crystal; symmetry; system; theory; remark; result
diamond cubic Si; -; carbon–chlorine defect pair (C(Si)–Cl(i)), charge +1, C1 symmetry, local vibrational mode: the 3rd highest of 3; DFT-r2SCAN; -; "fraction of the mode's kinetic energy localized on the defect's C atom 0.76; mode KE fraction on one Si (2.03 Å from defect C) 0.07; mode KE fraction on one Si (2.04 Å from defect C) 0.05; mode KE fraction on one Si (1.93 Å from defect C) 0.04; mode KE fraction on one Si (2.01 Å from defect C) 0.03; displacement angle θ relative to ⟨110⟩ (defect C) 6 degrees"
bixbyite In2O3; Ia-3; interstitial H, charge +1, C1 symmetry, local vibrational mode: the highest of 4, mainly a stretch of O-H; DFT-r2SCAN; -; "fraction of the mode's kinetic energy localized on the defect's H atom 0.94; mode kinetic energy fraction on O at 0.99 Å from the defect's H 0.06; displacement angle θ relative to ⟨111⟩ (defect H) 9 degrees"
rutile SnO2; -; vacancy–hydrogen defect pair (v(Sn)–H(i)), charge -3, C1 but nearly Cs symmetry, local vibrational mode: the highest of 3 found about its light atoms, mainly a stretch of O-H; DFT-r2SCAN; further local modes may be missing; "fraction of the mode's kinetic energy localized on the defect's H atom 0.94; mode kinetic energy fraction on O at 0.98 Å from the defect's H 0.06; polar angle θ of the displacement relative to c (defect H) 29 degrees"
zinc-blende AlAs; F-43m; O on As's site next to Si on Al's site, charge +1, C3v symmetry, local vibrational mode: the 5th highest of 5, 2-fold degenerate, in a phonon gap; DFT-r2SCAN; -; "fractional contribution of a nearby arsenic atom to the kinetic energy of the mode (3rd highest of 5 such contributions) 0.05; modal KE fraction (nearby As, 4th highest value of 5) 0.05; modal KE fraction (nearby As, 5th highest value of 5) 0.05"
cubic Sc2O3; Ia-3; interstitial H, charge +1, C1 symmetry, local vibrational mode: the highest of 3, mainly a stretch of O-H; DFT-r2SCAN; -; "fraction of the mode's kinetic energy localized on the defect's H atom 0.94; mode kinetic energy fraction on O at 1.00 Å from the defect's H 0.06; displacement angle θ relative to ⟨111⟩ (defect H) 10 degrees"
zinc-blende Si0.5Ge0.5; -; tin–hydrogen defect pair (Sn(Ge)–H(i)), an ordered alloy, charge -1, C3v symmetry, local vibrational mode: the highest of 4, mainly a stretch of Si-H; DFT-r2SCAN; the cell may be too small; "fraction of the mode's kinetic energy localized on the defect's H atom 0.98; displacement angle θ relative to ⟨111⟩ (defect H) 0 degrees"
alpha-Al2O3; R-3c; carbon–fluorine defect pair (C(Al)–F(O)), charge 0, C1 symmetry, local vibrational mode: the highest of 2; DFT-r2SCAN; -; "fraction of the mode's kinetic energy localized on the defect's C atom 0.74; mode kinetic energy fraction on O at 1.49 Å from the defect's C 0.09; mode kinetic energy fraction on O at 1.50 Å from the defect's C 0.07; mode kinetic energy fraction on O at 1.52 Å from the defect's C 0.05; polar angle θ of the displacement relative to c (defect C) 7 degrees"
beta-Si3N4; -; vacancy–hydrogen defect pair (v(Si)–H(i)), charge -3, Cs symmetry, local vibrational mode: the highest of 2 found about its light atoms, mainly a stretch of N-H; DFT-r2SCAN; -; "fraction of the mode's kinetic energy localized on the defect's H atom 0.93; mode kinetic energy fraction on N at 1.03 Å from the defect's H 0.07; polar angle θ of the displacement relative to c (defect H) 90 degrees"
baddeleyite-type HfO2; -; nitrogen–nitrogen defect pair (N(i)–N(i)), charge +4, Ci symmetry, local vibrational mode: the 3rd highest of 5, shared by the defect's N and N; DFT-r2SCAN; -; "modal KE fraction on the other defect N 0.38; mode kinetic energy fraction on one of the two defect N atoms 0.38; fraction of the mode's kinetic energy on an O atom 1.41 Å from the defect's N (larger fraction of 2 such atoms) 0.07; kinetic energy distribution (KED) fraction for the more weakly contributing of 2 O atoms located 1.41 Å from the defect N 0.07; fraction of the mode's kinetic energy on an O atom 1.42 Å from the defect's N (larger fraction of 2 such atoms) 0.05; kinetic energy distribution (KED) fraction for the more weakly contributing of 2 O atoms located 1.42 Å from the defect N 0.05"
4H-SiC; P63mc; Ti on Si's site next to interstitial H, 4H polytype, charge -1, Cs symmetry, local vibrational mode: the 3rd highest of 3; DFT-r2SCAN; -; "fraction of the mode's kinetic energy localized on the defect's H atom 0.91; polar angle θ of the displacement relative to c (defect H) 83 degrees"
hafnon (HfSiO4); -; fluorine–hydrogen defect pair (F(O)–H(i)), charge 0, C1 symmetry, local vibrational mode: the 2nd highest of 4, a bend or wag of H across its bond to Si; DFT-r2SCAN; -; "fraction of the mode's kinetic energy localized on the defect's H atom 0.96; fraction of the mode's kinetic energy localized on the defect's F atom 0.02; fraction of the mode's kinetic energy on a nearby O atom 0.02; polar angle θ of the displacement relative to c (defect H) 51 degrees"
α-quartz SiO2; P3221; interstitial H next to interstitial O, charge +1, C1 symmetry, local vibrational mode: the 2nd highest of 3, a bend or wag of H across its bond to O; DFT-r2SCAN; -; "fraction of the mode's kinetic energy localized on the defect's H atom 0.93; fraction of the mode's kinetic energy localized on the defect's O atom 0.03; mode kinetic energy fraction on O at 1.46 Å from the defect's O 0.02; polar angle θ of the displacement relative to c (defect H) 59 degrees"
zinc-blende GaAs; -; hydrogen–hydrogen defect pair (H(i)–H(i)), charge 0, Cs but nearly D2d symmetry, local vibrational mode: the 3rd highest of 4, mainly a rattling of the whole H2 molecule; DFT-r2SCAN; -; "modal KE fraction on the other defect H 0.54; mode kinetic energy fraction on one of the two defect H atoms 0.45; angle between ⟨100⟩ and the displacement of the other of the two H atoms in the defect 21 degrees"
hexagonal GaN; -; cadmium–hydrogen defect pair (Cd(Ga)–H(i)), charge 0, Cs symmetry, local vibrational mode: the 4th highest of 4, mostly of atoms other than the defect's H, in a phonon gap; DFT-r2SCAN; -; "mode kinetic energy fraction on N at 1.02 Å from the defect's H 0.80; fraction of the mode's kinetic energy localized on the defect's H atom 0.05"
diamond (C); -; hydrogen–hydrogen defect pair (H(i)–H(i)), charge 0, C3v symmetry, local vibrational mode: the 2nd highest of 3, shared by the defect's H and H; DFT-r2SCAN; -; "E_kin(atom)/E_kin(mode) for the defect H closer to its nearest C 0.72; mode kinetic energy fraction on the defect H with the longer nearest-neighbor H–C distance 0.22; mode KE fraction on one C (1.01 Å from defect H) 0.05; angle of the motion from a ⟨111⟩ direction (for the defect's H with the shorter distance to its nearest C) 0 degrees"
ordered Hf0.5Zr0.5O2; Pc; strontium–hydrogen defect pair (Sr(Hf)–H(i)), polar orthorhombic phase, Hf and Zr in alternate (001) planes, charge -1, C1 symmetry, local vibrational mode: the highest of 2, mainly a stretch of O-H; DFT-r2SCAN; -; "fraction of the mode's kinetic energy localized on the defect's H atom 0.94; mode kinetic energy fraction on O at 0.97 Å from the defect's H 0.06"
beta-Ga2O3; C2/m; fluorine–hydrogen defect pair (F(O)–H(i)), charge 0, at a 3-fold site of O, C1 symmetry, local vibrational mode: the 2nd highest of 3, mainly a stretch of Ga-H; DFT-r2SCAN; -; fraction of the mode's kinetic energy localized on the defect's H atom 0.95
diamond-cubic Ge; Fd-3m; hydrogen–hydrogen defect pair (H(i)–H(i)), at the measured lattice, charge 0, Cs symmetry, local vibrational mode: the 4th highest of 4, mainly a rattling of the whole H2 molecule; DFT-r2SCAN; the cell may be too small; "modal KE fraction on the other defect H 0.50; mode kinetic energy fraction on one of the two defect H atoms 0.49; angle between ⟨100⟩ and the displacement of the other of the two H atoms in the defect 8 degrees"
wurtzite ZnO; -; magnesium–hydrogen defect pair (Mg(Zn)–H(i)), charge +1, Cs symmetry, local vibrational mode: the highest of 7 found about its light atoms, mainly a stretch of O-H; DFT-r2SCAN; -; "fraction of the mode's kinetic energy localized on the defect's H atom 0.94; mode kinetic energy fraction on O at 0.97 Å from the defect's H 0.06; polar angle θ of the displacement relative to c (defect H) 14 degrees"
anatase TiO2; -; hydrogen–hydrogen defect pair (H(i)–H(i)), charge +2, C2h symmetry, local vibrational mode: the 2nd highest of 4, shared by the defect's H and H; DFT-r2SCAN; -; "modal KE fraction on the other defect H 0.70; mode kinetic energy fraction on one of the two defect H atoms 0.25; mode kinetic energy fraction on O at 0.98 Å from the defect's H 0.04; angle between the c axis and the displacement of the other of the two H atoms in the defect 84 degrees"
B1 MgO; -; boron–titanium defect pair (B(Mg)–Ti(Mg)), charge +2, C1 but nearly Cs symmetry, local vibrational mode: the highest of 4; DFT-r2SCAN; -; "fraction of the mode's kinetic energy localized on the defect's B atom 0.74; fraction of the mode's kinetic energy on an O atom 1.41 Å from the defect's B (larger fraction of 2 such atoms) 0.12; kinetic energy distribution (KED) fraction for the more weakly contributing of 2 O atoms located 1.41 Å from the defect B 0.10; displacement angle θ relative to ⟨110⟩ (defect B) 5 degrees"
cubic Y2O3; Ia-3; germanium–nitrogen defect pair (Ge(Y)–N(O)), charge +4, C1 symmetry, local vibrational mode: the 3rd highest of 4 found about its light atoms; DFT-r2SCAN; -; "squared amplitude of the normalized mass-weighted eigenvector on a nearby O atom (larger value of 2 such atoms) 0.36; fraction of the mode's kinetic energy localized on the defect's N atom 0.21; mode kinetic energy fraction on O at 1.45 Å from the defect's N 0.14; fraction of the mode's kinetic energy on a nearby O atom (smaller contribution of 2 such atoms) 0.10; mode KE fraction on one Ge (1.89 Å from defect N) 0.09; mode kinetic energy fraction on O at 1.48 Å from the defect's N 0.04"
monoclinic ZrO2; -; vacancy–hydrogen defect pair (v(Zr)–H(i)), charge -3, C1 symmetry, local vibrational mode: the highest of 2, mainly a stretch of O-H; DFT-r2SCAN; the structure may be metastable in r2SCAN; "fraction of the mode's kinetic energy localized on the defect's H atom 0.94; mode kinetic energy fraction on O at 0.98 Å from the defect's H 0.06"
InGaZnO4; P2/m; aluminum–vacancy defect pair (Al(Ga)–v(O)), Ga and Zn ordered in rows, charge +2, C1 symmetry, local vibrational mode: the 3rd highest of 4, mostly of atoms other than the defect's Al; DFT-r2SCAN; "the structure may be metastable in r2SCAN; may lie within the host's longitudinal optical band"; "fraction of the mode's kinetic energy on an O atom 1.76 Å from the defect's Al (larger fraction of 2 such atoms) 0.39; kinetic energy distribution (KED) fraction for the more weakly contributing of 2 O atoms located 1.76 Å from the defect Al 0.34; mode kinetic energy fraction on O at 1.73 Å from the defect's Al 0.10; fraction of the mode's kinetic energy localized on the defect's Al atom 0.05; fraction of the mode's kinetic energy on a nearby O atom 0.03"
2H-MoS2; P63/mmc; N on S's site next to Ta on Mo's site, 2H polytype, at the measured lattice, charge 0, Cs symmetry, local vibrational mode: the 2nd highest of 4; DFT-r2SCAN; -; "fraction of the mode's kinetic energy localized on the defect's N atom 0.88; mode KE fraction on one Mo (1.99 Å from defect N) 0.04; mode KE fraction on one Mo (2.00 Å from defect N) 0.03; fraction of the mode's kinetic energy on a nearby S atom 0.03; polar angle θ of the displacement relative to c (defect N) 31 degrees"